Computed values

compound	case	theory	remark	result
C diffusion along the coincidence interface of Ru(0001) with β-Si3N4(0001)	matched at 25:3 surface cells, rotated by 30°, Si3N4 strained by 2.6% and 2.6%	GGA-PBEsol	the same calculation in r2SCAN missed its lab check; an idealized interface	Em of interstitial C along [2-1-10] 1.59 eV; Em of interstitial C along [01-10] 1.59 eV
C diffusion along the Σ9 (111)/(-1-15)[1-10] asymmetric tilt grain boundary in fcc Cu	-	r2SCAN meta-GGA	this method missed its lab check; metastable, as the host can rebuild around the defect	Em of interstitial C along [1-10] 0.41 eV; Em of interstitial C along [11-2] 1.70 eV